DFT results

- cobalt platinum germanide CoPt7Ge4 (#6): SOGGA (remark: doubtful: it includes the strain energy of another functional's geometry) energy of mixing from Co2Ge and Pt2Ge in the Pnma structure 41.69 meV/atom